Relaxed structures from a DFT study of interstitial N at the coincidence interface of IrAl(110) with O-terminated α-quartz SiO2(0001)

They can include metastable forms and reference structures, such as a clean host or a free molecule. Learned potentials proposed many of the starting structures, and made any amorphous part.

A periodic cell (Al63Ir63NO72Si30), relaxed in r2SCAN with the first 38 atoms held:
229
Lattice="0 8.4671 0 -14.9678 0 0 -0.5509 -0.9643 24.3807" pbc="T T T"
Al -13.237 5.798 0.03
Ir -11.654 3.869 0.143
Al -4.306 5.952 0.079
Ir -8.662 8.091 0.149
Ir -5.742 3.913 0.219
Ir -14.893 3.962 0.206
Ir -8.649 4.043 0.19
Ir -2.746 4.045 0.237
Ir -14.695 8.234 0.212
Ir -11.917 8.236 0.198
Ir -2.844 8.154 0.217
Ir -5.69 8.269 0.213
Si -12.215 1.579 21.498
Si -9.733 5.807 21.552
Si -14.733 5.739 21.717
Si -7.29 1.727 21.75
Si -2.18 1.705 21.793
Si -4.706 5.992 21.775
O -13.592 0.952 21.983
O -0.994 4.904 22.312
O -10.976 5.304 22.412
O -5.91 1.82 22.624
O -8.476 5.984 22.592
O -3.346 6.146 22.655
O -8.473 1.477 22.832
O -11.264 1.665 22.831
O -3.3 1.253 22.92
O -0.937 1.65 22.893
O -5.817 5.534 22.92
O -13.713 5.913 22.992
Al -14.182 0.908 23.604
Al -2.096 5.154 23.636
Al -4.886 0.878 23.799
Al -7.585 5.045 23.811
Al -10.874 5.057 24.145
Al -10.785 0.637 24.218
Al -1.925 0.715 24.338
Al -7.863 0.76 24.372
Al -13.237 3.763 2.089
Al -10.238 3.79 2.135
Al -10.265 8.014 2.074
Al -1.267 8.019 2.145
Ir -14.766 1.713 2.197
Ir -11.741 1.67 2.18
Ir -8.774 1.663 2.15
Ir -5.777 1.688 2.211
Ir -2.782 1.677 2.188
Al -7.261 3.801 2.172
Al -4.267 3.779 2.192
Al -1.297 3.812 2.225
Ir -14.743 5.904 2.183
Ir -11.759 5.901 2.154
Ir -8.777 5.915 2.179
Ir -5.78 5.914 2.195
Ir -2.767 5.936 2.234
Al -13.276 8.04 2.212
Al -7.258 8.009 2.166
Al -4.276 8.041 2.223
Al -13.251 1.686 4.246
Al -10.28 1.679 4.231
Al -7.269 1.679 4.249
Al -13.266 5.914 4.234
Al -10.254 5.915 4.232
Al -7.284 5.92 4.248
Al -4.272 1.684 4.269
Al -1.284 1.685 4.251
Ir -14.744 3.792 4.302
Ir -11.762 3.801 4.27
Ir -8.766 3.779 4.275
Ir -5.776 3.799 4.3
Ir -2.783 3.802 4.305
Al -4.277 5.924 4.26
Al -1.268 5.927 4.272
Ir -14.759 8.04 4.298
Ir -11.757 8.014 4.274
Ir -8.776 8.037 4.273
Ir -5.777 8.026 4.302
Ir -2.768 8.033 4.316
Ir -8.761 5.904 6.347
Ir -14.755 1.665 6.38
Ir -11.761 1.674 6.352
Ir -8.774 1.682 6.352
Ir -5.767 1.666 6.368
Ir -2.776 1.684 6.37
Al -13.27 3.793 6.418
Al -10.266 3.794 6.395
Al -7.249 3.797 6.412
Al -4.29 3.798 6.412
Al -1.267 3.794 6.416
Ir -14.753 5.923 6.371
Ir -11.762 5.91 6.351
Ir -5.776 5.92 6.369
Ir -2.774 5.909 6.368
Al -13.257 8.029 6.429
Al -10.274 8.031 6.384
Al -7.275 8.029 6.41
Al -4.256 8.032 6.43
Al -1.286 8.036 6.463
Ir -11.738 3.796 8.438
Ir -8.756 3.809 8.44
Ir -2.796 3.823 8.428
Al -10.248 5.924 8.447
Ir -8.78 8.04 8.424
Al -13.255 1.714 8.504
Al -10.288 1.677 8.503
Al -7.267 1.699 8.463
Al -4.243 1.68 8.533
Al -1.298 1.679 8.543
Ir -14.79 3.812 8.467
Ir -5.741 3.799 8.47
Al -13.269 5.889 8.494
Al -7.258 5.901 8.533
Al -4.275 5.935 8.504
Al -1.299 5.945 8.535
Ir -14.707 8.039 8.518
Ir -11.751 8.034 8.476
Ir -5.791 8.026 8.467
Ir -2.79 8.043 8.486
Ir -14.757 1.739 10.523
Ir -8.795 1.691 10.487
Ir -5.769 1.658 10.484
Ir -14.749 5.796 10.504
Ir -11.756 5.85 10.464
Ir -8.777 5.963 10.528
Al -7.32 -0.388 10.609
Ir -2.817 1.463 10.65
Ir -11.751 1.74 10.562
Al -10.231 3.856 10.631
Ir -5.772 5.864 10.558
Ir -2.811 6.138 10.583
Ir -13.258 -0.384 10.85
Ir -4.088 3.807 10.918
Ir -1.447 3.776 10.884
Al -7.225 3.633 11.15
Al -13.242 3.739 11.192
Al -10.427 7.903 11.156
Al -4.511 7.915 11.327
Al -0.981 -0.361 11.591
N -14.454 7.053 12.129
Al -7.279 5.894 12.533
Al -10.036 1.691 12.576
Al -4.585 1.804 12.608
Al -12.929 6.093 12.688
Al -2.215 5.195 12.823
Al -1.119 2.321 12.941
O -10.36 -0.03 13.006
O -7.525 4.162 13.007
O -13.138 4.29 13
O -4.848 0.003 13.108
O -1.246 0.45 13.252
O -9.503 2.6 13.924
O -2.252 3.694 13.854
O -2.06 6.534 13.938
O -6.87 6.87 13.858
O -14.754 2.51 14.037
O -12.056 6.676 14.045
O -4.521 2.454 14.188
Si -8.423 3.704 14.334
Si -5.832 -0.496 14.358
Si -13.738 3.66 14.423
Si -11.094 7.887 14.396
Si -1.422 7.878 14.546
O -6.672 0.761 14.914
Si -3.519 3.465 14.889
O -9.164 5.031 14.879
O -11.902 0.677 15.002
O -14.478 4.938 15.079
O -4.258 4.866 15.186
O -12.575 3.145 15.431
O -15.089 7.45 15.442
O -9.928 7.465 15.436
O -2.33 0.342 15.512
O -7.39 3.206 15.472
O -4.921 7.386 15.554
Si -6.917 1.803 16.12
Si -9.46 6.064 16.091
Si -12.062 1.788 16.162
O -2.838 2.882 16.22
Si -14.58 6.096 16.194
Si -4.497 6.024 16.292
Si -2.246 1.45 16.677
O -10.632 2.021 16.876
O -13.146 6.338 16.884
O -8.114 6.301 16.948
O -5.559 2.017 16.975
O -8.084 1.259 17.093
O -10.629 5.499 17.054
O -3.129 6.293 17.083
O -0.74 1.696 17.154
O -13.12 1.28 17.282
O -0.643 5.586 17.344
O -5.617 5.572 17.359
O -3.216 0.969 17.867
Si -9.488 1.441 17.862
Si -12.002 5.753 17.868
Si -7.073 5.72 18.029
Si -14.469 1.445 18.149
Si -2.031 5.786 18.138
Si -4.696 1.498 18.237
O -9.884 -0.002 18.467
O -12.441 4.341 18.52
O -7.527 4.263 18.549
O -5.445 0.236 18.871
O -2.533 4.426 18.867
O -14.794 0.11 19.006
O -9.323 2.463 19.103
O -11.805 6.82 19.059
O -14.354 2.691 19.167
O -4.535 2.702 19.301
O -7.023 6.692 19.329
O -1.869 6.915 19.272
Si -10.805 -0.549 19.682
Si -8.446 3.651 19.729
Si -13.301 3.769 19.764
Si -6.243 -0.548 20.01
Si -0.912 -0.505 20.029
Si -3.531 3.775 19.953
O -11.603 0.689 20.305
O -9.398 4.776 20.349
O -14.102 4.987 20.444
O -4.484 4.887 20.638
O -7.252 0.462 20.744
O -1.89 0.629 20.653
O -12.373 3.067 20.876
O -7.49 3.087 20.913
O -9.937 7.253 20.858
O -2.634 3.068 21.105
O -5.173 7.377 21.11
O -15.15 7.219 21.247

A periodic cell (Al63Ir63NO72Si30), relaxed in r2SCAN with the first 38 atoms held:
229
Lattice="0 8.4671 0 -14.9678 0 0 -0.5509 -0.9643 24.3807" pbc="T T T"
Al -13.237 5.798 0.03
Ir -11.654 3.869 0.143
Al -4.306 5.952 0.079
Ir -8.662 8.091 0.149
Ir -5.742 3.913 0.219
Ir -14.893 3.962 0.206
Ir -8.649 4.043 0.19
Ir -2.746 4.045 0.237
Ir -14.695 8.234 0.212
Ir -11.917 8.236 0.198
Ir -2.844 8.154 0.217
Ir -5.69 8.269 0.213
Si -12.215 1.579 21.498
Si -9.733 5.807 21.552
Si -14.733 5.739 21.717
Si -7.29 1.727 21.75
Si -2.18 1.705 21.793
Si -4.706 5.992 21.775
O -13.592 0.952 21.983
O -0.994 4.904 22.312
O -10.976 5.304 22.412
O -5.91 1.82 22.624
O -8.476 5.984 22.592
O -3.346 6.146 22.655
O -8.473 1.477 22.832
O -11.264 1.665 22.831
O -3.3 1.253 22.92
O -0.937 1.65 22.893
O -5.817 5.534 22.92
O -13.713 5.913 22.992
Al -14.182 0.908 23.604
Al -2.096 5.154 23.636
Al -4.886 0.878 23.799
Al -7.585 5.045 23.811
Al -10.874 5.057 24.145
Al -10.785 0.637 24.218
Al -1.925 0.715 24.338
Al -7.863 0.76 24.372
Ir -8.779 1.662 2.149
Al -13.239 3.763 2.09
Al -10.241 3.79 2.136
Al -10.268 8.012 2.074
Al -1.269 8.017 2.145
Ir -14.768 1.71 2.202
Ir -11.746 1.67 2.184
Ir -5.779 1.687 2.209
Ir -2.784 1.677 2.187
Al -7.265 3.8 2.172
Al -4.269 3.778 2.192
Al -1.298 3.812 2.226
Ir -14.744 5.903 2.19
Ir -11.764 5.899 2.159
Ir -8.782 5.915 2.18
Ir -5.784 5.912 2.193
Ir -2.768 5.935 2.235
Al -13.277 8.038 2.214
Al -7.262 8.007 2.166
Al -4.278 8.039 2.221
Al -13.257 1.687 4.248
Al -10.284 1.676 4.229
Al -7.273 1.676 4.241
Al -1.291 1.685 4.25
Al -13.269 5.912 4.243
Al -10.26 5.913 4.237
Al -7.291 5.917 4.247
Al -4.278 1.681 4.266
Ir -14.749 3.793 4.312
Ir -11.768 3.801 4.28
Ir -8.772 3.777 4.278
Ir -5.781 3.797 4.299
Ir -2.787 3.8 4.308
Al -4.281 5.921 4.256
Al -1.274 5.924 4.276
Ir -14.764 8.037 4.31
Ir -11.764 8.01 4.284
Ir -8.784 8.034 4.275
Ir -5.783 8.023 4.299
Ir -2.772 8.031 4.315
Ir -8.778 1.672 6.345
Ir -14.766 1.673 6.388
Ir -11.769 1.673 6.355
Ir -5.778 1.661 6.363
Ir -2.782 1.677 6.366
Al -13.273 3.796 6.431
Al -10.271 3.791 6.401
Al -7.257 3.792 6.41
Al -4.297 3.793 6.411
Al -1.281 3.793 6.426
Ir -14.761 5.916 6.394
Ir -11.774 5.904 6.373
Ir -8.77 5.902 6.352
Ir -5.781 5.915 6.365
Ir -2.781 5.909 6.371
Al -13.265 8.027 6.432
Al -10.289 8.024 6.396
Al -7.281 8.023 6.405
Al -4.264 8.027 6.425
Al -1.294 8.035 6.463
Ir -8.761 3.793 8.443
Ir -2.807 3.809 8.434
Ir -8.79 8.03 8.431
Al -13.26 1.713 8.467
Al -10.281 1.665 8.474
Al -7.277 1.695 8.47
Al -4.261 1.672 8.508
Al -1.327 1.676 8.55
Ir -14.795 3.802 8.505
Ir -11.741 3.787 8.465
Ir -5.752 3.794 8.466
Al -13.304 5.892 8.529
Al -10.246 5.918 8.456
Al -7.256 5.893 8.518
Al -4.282 5.929 8.501
Al -1.309 5.935 8.536
Ir -11.781 8.038 8.499
Ir -5.798 8.023 8.462
Ir -2.793 8.038 8.489
Ir -14.735 8.05 8.522
Ir -5.762 1.648 10.479
Ir -8.833 1.663 10.496
Ir -11.742 5.844 10.462
Ir -8.743 5.924 10.524
Al -7.315 -0.394 10.606
Ir -2.855 1.483 10.637
Ir -14.652 1.772 10.58
Ir -11.844 1.808 10.578
Al -10.225 3.829 10.645
Ir -14.834 5.925 10.587
Ir -5.773 5.868 10.554
Ir -2.813 6.096 10.578
Ir -4.12 3.808 10.933
Ir -1.451 3.776 10.896
Ir -13.239 7.956 10.943
Al -7.229 3.617 11.146
Al -13.361 3.88 11.135
Al -10.292 7.891 11.103
Al -1.194 -0.383 11.341
Al -4.506 7.905 11.335
N -13.231 1.086 11.859
Al -7.254 5.882 12.537
Al -9.807 1.605 12.642
Al -4.581 1.81 12.615
Al -12.796 6.012 12.64
Al -2.138 5.187 12.822
Al -1.135 2.265 12.907
O -10.39 -0.05 12.992
O -7.504 4.15 13.02
O -13.159 4.249 12.992
O -4.847 0.005 13.11
O -1.102 0.306 13.099
O -2.267 3.684 13.836
O -6.866 6.869 13.864
O -9.418 2.543 14.004
O -2.046 6.503 13.963
O -14.821 2.489 14.06
O -12.098 6.662 14.057
O -4.533 2.456 14.199
Si -5.83 -0.491 14.361
Si -13.776 3.623 14.417
Si -8.371 3.701 14.366
Si -11.117 7.871 14.392
Si -1.363 7.862 14.473
O -6.679 0.766 14.909
Si -3.524 3.478 14.879
O -9.156 5.01 14.887
O -11.911 0.652 15.016
O -14.49 4.916 15.074
O -4.268 4.875 15.183
O -2.24 0.436 15.361
O -12.601 3.115 15.416
O -15.052 7.44 15.403
O -9.935 7.439 15.409
O -7.327 3.235 15.505
O -4.911 7.404 15.558
Si -6.898 1.805 16.127
Si -9.454 6.054 16.09
Si -12.067 1.775 16.163
O -2.832 2.903 16.214
Si -14.568 6.087 16.178
Si -4.49 6.035 16.288
Si -2.215 1.464 16.61
O -10.634 2.023 16.867
O -13.132 6.324 16.865
O -8.109 6.306 16.941
O -5.541 1.993 16.979
O -8.083 1.271 17.082
O -0.724 1.7 17.135
O -10.619 5.492 17.057
O -3.117 6.301 17.072
O -13.111 1.273 17.297
O -0.632 5.609 17.338
O -5.609 5.588 17.36
O -3.193 0.916 17.769
Si -9.487 1.449 17.855
Si -11.996 5.75 17.865
Si -7.066 5.729 18.026
Si -14.468 1.448 18.148
Si -2.022 5.798 18.132
Si -4.646 1.469 18.213
O -9.88 0.007 18.464
O -12.437 4.342 18.522
O -7.517 4.274 18.554
O -5.389 0.22 18.878
O -2.514 4.441 18.869
O -14.797 0.117 19.007
O -11.803 6.827 19.047
O -9.32 2.475 19.092
O -14.357 2.699 19.162
O -4.463 2.675 19.273
O -7.02 6.71 19.319
O -1.87 6.925 19.268
Si -10.802 -0.545 19.678
Si -8.441 3.657 19.727
Si -13.301 3.771 19.764
Si -6.227 -0.54 20.005
Si -0.913 -0.501 20.03
Si -3.509 3.779 19.951
O -11.601 0.69 20.305
O -9.398 4.779 20.347
O -14.1 4.991 20.443
O -1.895 0.633 20.648
O -4.48 4.879 20.637
O -7.238 0.476 20.727
O -12.376 3.067 20.874
O -7.492 3.09 20.915
O -9.937 7.252 20.854
O -2.62 3.076 21.112
O -5.174 7.376 21.115
O -15.153 7.22 21.245

A periodic cell (Al63Ir63NO72Si30), relaxed in r2SCAN with the first 38 atoms held:
229
Lattice="0 8.4671 0 -14.9678 0 0 -0.5509 -0.9643 24.3807" pbc="T T T"
Al -13.237 5.798 0.03
Ir -11.654 3.869 0.143
Al -4.306 5.952 0.079
Ir -8.662 8.091 0.149
Ir -5.742 3.913 0.219
Ir -14.893 3.962 0.206
Ir -8.649 4.043 0.19
Ir -2.746 4.045 0.237
Ir -14.695 8.234 0.212
Ir -11.917 8.236 0.198
Ir -2.844 8.154 0.217
Ir -5.69 8.269 0.213
Si -12.215 1.579 21.498
Si -9.733 5.807 21.552
Si -14.733 5.739 21.717
Si -7.29 1.727 21.75
Si -2.18 1.705 21.793
Si -4.706 5.992 21.775
O -13.592 0.952 21.983
O -0.994 4.904 22.312
O -10.976 5.304 22.412
O -5.91 1.82 22.624
O -8.476 5.984 22.592
O -3.346 6.146 22.655
O -8.473 1.477 22.832
O -11.264 1.665 22.831
O -3.3 1.253 22.92
O -0.937 1.65 22.893
O -5.817 5.534 22.92
O -13.713 5.913 22.992
Al -14.182 0.908 23.604
Al -2.096 5.154 23.636
Al -4.886 0.878 23.799
Al -7.585 5.045 23.811
Al -10.874 5.057 24.145
Al -10.785 0.637 24.218
Al -1.925 0.715 24.338
Al -7.863 0.76 24.372
Ir -8.778 1.662 2.147
Al -13.24 3.762 2.089
Al -10.241 3.789 2.133
Al -10.269 8.014 2.072
Al -1.269 8.018 2.146
Ir -14.77 1.712 2.199
Ir -11.745 1.671 2.178
Ir -5.779 1.687 2.211
Ir -2.784 1.675 2.192
Al -7.261 3.8 2.172
Al -4.267 3.776 2.195
Al -1.299 3.81 2.228
Ir -14.747 5.904 2.186
Ir -11.764 5.9 2.153
Ir -8.781 5.914 2.177
Ir -5.78 5.912 2.195
Ir -2.768 5.934 2.242
Al -13.279 8.04 2.211
Al -7.259 8.006 2.164
Al -4.276 8.04 2.223
Al -13.254 1.688 4.244
Al -10.286 1.678 4.226
Al -7.277 1.676 4.242
Al -13.271 5.913 4.235
Al -10.262 5.914 4.23
Al -7.289 5.917 4.24
Al -4.274 1.682 4.269
Al -1.287 1.686 4.254
Ir -14.748 3.792 4.308
Ir -11.767 3.801 4.269
Ir -8.772 3.777 4.273
Ir -5.779 3.795 4.301
Ir -2.785 3.797 4.319
Al -4.279 5.918 4.264
Al -1.27 5.922 4.281
Ir -14.762 8.041 4.303
Ir -11.764 8.013 4.273
Ir -8.783 8.035 4.269
Ir -5.781 8.023 4.299
Ir -2.77 8.03 4.325
Ir -11.766 1.674 6.349
Ir -8.786 1.678 6.347
Ir -11.772 5.909 6.35
Ir -8.769 5.9 6.34
Ir -14.756 1.672 6.385
Ir -5.781 1.662 6.357
Ir -2.778 1.683 6.386
Al -13.273 3.798 6.42
Al -10.276 3.792 6.393
Al -7.26 3.791 6.406
Al -4.295 3.793 6.425
Al -1.271 3.796 6.439
Ir -14.753 5.921 6.38
Ir -5.789 5.912 6.362
Ir -2.778 5.896 6.389
Al -13.263 8.029 6.433
Al -10.285 8.027 6.381
Al -7.288 8.024 6.401
Al -4.267 8.022 6.421
Al -1.283 8.031 6.457
Ir -11.749 3.798 8.438
Ir -8.768 3.799 8.437
Al -10.251 5.92 8.432
Ir -8.796 8.036 8.422
Al -13.24 1.706 8.492
Al -10.305 1.677 8.515
Al -7.287 1.69 8.454
Al -4.293 1.669 8.485
Al -1.27 1.68 8.538
Ir -14.773 3.82 8.498
Ir -5.769 3.793 8.475
Ir -2.801 3.797 8.479
Al -13.294 5.902 8.532
Al -7.284 5.898 8.522
Al -4.307 5.918 8.48
Al -1.266 5.93 8.538
Ir -14.725 8.035 8.524
Ir -11.761 8.029 8.476
Ir -5.808 8.017 8.452
Ir -2.788 8.021 8.463
Ir -11.723 5.835 10.444
Ir -2.858 1.505 10.516
Ir -5.79 1.617 10.48
Ir -14.695 1.741 10.518
Ir -8.803 1.683 10.492
Ir -8.793 5.946 10.53
Ir -5.797 5.871 10.548
Ir -2.83 6.026 10.502
Al -7.354 -0.405 10.595
Ir -11.763 1.745 10.586
Al -10.228 3.827 10.634
Ir -14.785 5.878 10.62
Ir -13.216 -0.42 10.862
Ir -1.452 3.741 10.898
Ir -4.127 3.784 10.933
N -2.752 8.003 11.124
Al -7.215 3.624 11.151
Al -13.275 3.763 11.207
Al -10.41 7.915 11.152
Al -4.645 7.903 11.407
Al -0.866 -0.346 11.456
Al -7.251 5.893 12.536
Al -10.004 1.679 12.59
Al -4.715 1.889 12.632
Al -12.89 6.109 12.581
Al -1.937 5.159 12.81
Al -0.936 2.293 12.912
O -10.363 -0.035 13.018
O -7.521 4.165 13.018
O -13.071 4.315 13.017
O -4.87 0.061 13.141
O -1.024 0.406 13.174
O -9.494 2.596 13.938
O -2.156 3.698 13.86
O -1.961 6.553 13.86
O -6.875 6.893 13.861
O -12.182 6.759 14.009
O -14.648 2.513 14.077
O -4.484 2.509 14.199
Si -8.428 3.715 14.342
Si -11.151 -0.555 14.388
Si -5.849 -0.47 14.38
Si -13.665 3.699 14.444
Si -1.343 -0.567 14.485
O -6.683 0.795 14.921
Si -3.448 3.512 14.867
O -9.185 5.04 14.867
O -11.905 0.734 14.993
O -14.466 4.956 15.072
O -4.187 4.915 15.168
O -2.274 0.412 15.382
O -10.014 7.441 15.441
O -15.058 7.466 15.442
O -12.516 3.213 15.48
O -7.403 3.232 15.496
O -4.924 7.414 15.565
Si -6.92 1.829 16.137
Si -9.483 6.061 16.089
Si -12.041 1.823 16.177
O -2.806 2.911 16.215
Si -14.563 6.108 16.195
Si -4.484 6.044 16.286
Si -2.226 1.459 16.618
O -10.61 2.024 16.891
O -13.129 6.339 16.887
O -8.124 6.31 16.926
O -5.557 2.04 16.979
O -8.071 1.261 17.112
O -0.731 1.668 17.14
O -10.62 5.473 17.075
O -3.133 6.326 17.103
O -13.107 1.305 17.285
O -5.626 5.566 17.321
O -0.641 5.606 17.331
O -3.218 0.933 17.773
Si -9.475 1.44 17.881
Si -11.995 5.745 17.879
Si -7.076 5.728 18.005
Si -14.463 1.449 18.145
Si -2.023 5.806 18.139
Si -4.668 1.494 18.21
O -9.876 -0.005 18.476
O -12.446 4.336 18.524
O -7.528 4.277 18.545
O -5.414 0.242 18.869
O -2.513 4.447 18.873
O -14.77 0.115 19.012
O -9.311 2.462 19.121
O -11.798 6.815 19.067
O -14.37 2.7 19.161
O -4.474 2.689 19.277
O -7.013 6.711 19.296
O -1.852 6.931 19.272
Si -10.802 -0.549 19.688
Si -8.436 3.659 19.732
Si -13.311 3.767 19.765
Si -6.232 -0.539 19.997
Si -0.895 -0.494 20.032
Si -3.51 3.782 19.953
O -11.602 0.691 20.304
O -9.394 4.782 20.347
O -14.106 4.991 20.441
O -1.881 0.64 20.644
O -4.481 4.881 20.638
O -7.242 0.47 20.732
O -12.383 3.066 20.875
O -7.481 3.094 20.917
O -9.935 7.257 20.867
O -2.623 3.075 21.113
O -5.175 7.372 21.103
O -15.146 7.224 21.253

A periodic cell (Al63Ir63NO72Si30), relaxed in r2SCAN with the first 38 atoms held:
229
Lattice="0 8.4671 0 -14.9678 0 0 -0.5509 -0.9643 24.3807" pbc="T T T"
Al -13.237 5.798 0.03
Ir -11.654 3.869 0.143
Al -4.306 5.952 0.079
Ir -8.662 8.091 0.149
Ir -5.742 3.913 0.219
Ir -14.893 3.962 0.206
Ir -8.649 4.043 0.19
Ir -2.746 4.045 0.237
Ir -14.695 8.234 0.212
Ir -11.917 8.236 0.198
Ir -2.844 8.154 0.217
Ir -5.69 8.269 0.213
Si -12.215 1.579 21.498
Si -9.733 5.807 21.552
Si -14.733 5.739 21.717
Si -7.29 1.727 21.75
Si -2.18 1.705 21.793
Si -4.706 5.992 21.775
O -13.592 0.952 21.983
O -0.994 4.904 22.312
O -10.976 5.304 22.412
O -5.91 1.82 22.624
O -8.476 5.984 22.592
O -3.346 6.146 22.655
O -8.473 1.477 22.832
O -11.264 1.665 22.831
O -3.3 1.253 22.92
O -0.937 1.65 22.893
O -5.817 5.534 22.92
O -13.713 5.913 22.992
Al -14.182 0.908 23.604
Al -2.096 5.154 23.636
Al -4.886 0.878 23.799
Al -7.585 5.045 23.811
Al -10.874 5.057 24.145
Al -10.785 0.637 24.218
Al -1.925 0.715 24.338
Al -7.863 0.76 24.372
Al -13.241 3.771 2.091
Al -10.245 3.797 2.138
Al -10.272 8.022 2.075
Al -1.274 8.026 2.144
Ir -14.776 1.72 2.194
Ir -11.751 1.678 2.18
Ir -8.784 1.67 2.15
Ir -5.789 1.693 2.211
Ir -2.795 1.683 2.185
Al -7.272 3.808 2.175
Al -4.277 3.786 2.194
Al -1.305 3.819 2.225
Ir -14.752 5.911 2.182
Ir -11.768 5.909 2.155
Ir -8.789 5.922 2.182
Ir -5.793 5.919 2.193
Ir -2.778 5.942 2.232
Al -13.282 8.048 2.212
Al -7.269 8.015 2.168
Al -4.287 8.047 2.221
Al -13.268 1.701 4.24
Al -10.294 1.691 4.23
Al -7.286 1.689 4.248
Al -1.301 1.697 4.244
Al -13.278 5.924 4.236
Al -10.271 5.924 4.239
Al -4.294 1.693 4.269
Ir -14.76 3.804 4.301
Ir -11.777 3.815 4.275
Ir -8.783 3.791 4.285
Ir -5.796 3.808 4.303
Ir -2.801 3.81 4.304
Al -7.304 5.928 4.251
Al -4.294 5.931 4.256
Al -1.285 5.935 4.267
Ir -11.773 8.026 4.278
Ir -8.795 8.048 4.278
Ir -5.796 8.033 4.301
Ir -2.787 8.042 4.311
Ir -14.775 8.051 4.296
Ir -11.786 1.695 6.345
Ir -14.781 1.687 6.375
Ir -8.796 1.696 6.354
Ir -5.798 1.676 6.372
Ir -2.799 1.694 6.362
Al -13.285 3.811 6.426
Al -10.29 3.809 6.413
Al -7.283 3.806 6.428
Al -4.316 3.805 6.41
Al -1.29 3.808 6.414
Ir -14.78 5.932 6.368
Ir -11.786 5.922 6.364
Ir -8.786 5.918 6.361
Ir -5.796 5.927 6.367
Ir -2.798 5.918 6.365
Al -13.284 8.043 6.424
Al -10.302 8.041 6.401
Al -7.297 8.041 6.411
Al -4.281 8.042 6.425
Al -1.316 8.047 6.446
Ir -2.822 3.827 8.425
Ir -8.788 8.055 8.436
Al -13.287 1.732 8.475
Al -10.326 1.686 8.466
Al -7.313 1.714 8.5
Al -4.275 1.688 8.515
Al -1.334 1.698 8.523
Ir -14.811 3.833 8.489
Ir -11.768 3.811 8.477
Ir -8.801 3.804 8.488
Ir -5.774 3.804 8.475
Al -13.343 5.918 8.492
Al -7.264 5.909 8.511
Al -4.294 5.944 8.502
Al -10.267 5.953 8.457
Al -1.322 5.955 8.534
Ir -14.777 8.048 8.494
Ir -5.81 8.038 8.466
Ir -11.815 8.054 8.476
Ir -2.815 8.054 8.482
Ir -11.814 5.882 10.413
Ir -11.8 1.605 10.526
Ir -8.901 1.587 10.533
Ir -14.791 1.716 10.489
Ir -5.772 1.656 10.488
Ir -8.724 5.971 10.522
Al -7.311 -0.378 10.624
Ir -2.852 1.474 10.636
Ir -14.821 5.889 10.584
Ir -5.774 5.88 10.552
Ir -2.821 6.117 10.577
Al -10.248 4.056 10.734
Ir -13.316 -0.418 10.846
Ir -4.115 3.812 10.915
Ir -1.467 3.773 10.881
Al -7.218 3.64 11.082
Al -13.367 3.759 11.085
Al -10.394 7.835 11.184
Al -4.505 7.907 11.331
Al -1.064 -0.389 11.366
N -10.517 2.585 11.749
Al -7.273 5.869 12.543
Al -4.569 1.794 12.61
Al -12.911 6.023 12.561
Al -2.113 5.16 12.816
Al -9.598 1.477 12.872
Al -1.069 2.22 12.876
O -13.138 4.224 12.937
O -10.359 -0.123 13.04
O -7.479 4.125 13.014
O -4.836 -0.011 13.105
O -1.115 0.291 13.129
O -2.199 3.652 13.832
O -6.872 6.874 13.858
O -14.726 2.428 13.997
O -2.032 6.469 13.962
O -12.181 6.648 13.988
O -9.039 2.301 14.233
O -4.465 2.424 14.192
Si -5.807 -0.511 14.362
Si -13.712 3.588 14.371
Si -8.195 3.64 14.433
Si -11.155 7.788 14.401
Si -1.352 7.822 14.488
O -6.614 0.757 14.943
Si -3.456 3.441 14.876
O -9.108 4.877 14.931
O -11.888 0.596 15.045
O -14.455 4.85 15.064
O -4.21 4.831 15.189
O -2.222 0.365 15.413
O -12.536 3.079 15.374
O -9.979 7.302 15.396
O -15.018 7.386 15.382
O -4.877 7.353 15.532
O -7.079 3.303 15.554
Si -6.795 1.819 16.15
Si -9.431 5.956 16.098
Si -12.022 1.754 16.162
O -2.772 2.863 16.212
Si -14.527 6.035 16.155
Si -4.448 5.998 16.281
Si -2.159 1.429 16.628
O -10.583 2.008 16.848
O -13.081 6.278 16.829
O -8.081 6.275 16.923
O -5.431 1.939 16.996
O -8.014 1.335 17.096
O -0.652 1.671 17.103
O -10.575 5.406 17.094
O -3.076 6.279 17.063
O -13.053 1.285 17.321
O -0.588 5.58 17.331
O -5.57 5.576 17.362
O -3.098 0.916 17.835
Si -9.435 1.466 17.851
Si -11.961 5.728 17.863
Si -7.032 5.724 18.018
Si -1.978 5.787 18.124
Si -14.424 1.445 18.152
Si -4.565 1.448 18.253
O -9.826 0.026 18.473
O -12.424 4.342 18.543
O -7.481 4.279 18.572
O -5.318 0.205 18.914
O -2.478 4.441 18.879
O -14.762 0.124 19.023
O -11.769 6.849 19.005
O -9.307 2.496 19.089
O -14.351 2.703 19.16
O -1.829 6.927 19.247
O -4.428 2.673 19.296
O -7 6.728 19.293
Si -10.777 -0.53 19.666
Si -8.426 3.669 19.732
Si -13.3 3.773 19.772
Si -6.213 -0.535 20.006
Si -0.894 -0.494 20.029
Si -3.482 3.789 19.959
O -11.592 0.696 20.299
O -9.389 4.788 20.344
O -14.103 4.995 20.441
O -1.888 0.634 20.646
O -4.464 4.892 20.628
O -7.231 0.489 20.709
O -12.381 3.07 20.888
O -7.491 3.098 20.93
O -9.939 7.253 20.854
O -2.605 3.087 21.129
O -5.189 7.378 21.139
O -15.153 7.223 21.254
